We ran DD-RSH-CAM on NaCl-type CdS (+4.5% strain along the [001] axis, no transverse cell relaxation) and found that its theoretical band gap is 1.4 eV. Measurements on unstrained CdS (P63mc) find a band gap of 2.42 eV (bulk).
We ran r²SCAN on La$_{2}$Br$_{4}$ICl (space group Amm2, no. 38) (sheared by +2.4% between the [010] and [100] axes) and found that its theoretical band gap is 2.9 eV.
When chalcopyrite BeSnAs2 (space group I-42d) is calculated with HISS, the theoretical band gap is 1.7 eV.
When PtNiGe$_{2}$Si$_{2}$ (space group R$\bar{3}$m, no. 166) (under uniaxial strain of +2.4% in the [0001] direction) is calculated with HSE06, the theoretical band gap is 0.0 eV.